Formula, System, Theory, Remark, Core-level Si 2p binding-energy shift (relative to the same atom without the defect) [eV]
SiO2/Si(001) (model 2), Si atom (bonded to 4 Si at 2.33 to 2.35 Å; 3.1 Å from the defect's centre; 6.5 Å into the Si from the interface) at interstitial H (charge +1; 7.3 Å into the Si from the interface) in a stack, r²SCAN ΔSCF on HSE06 geometries, atoms' shifts narrowly missed their lab check; one small model of the interface; the frozen core made Si's shifts 12% too large in test molecules, 0.43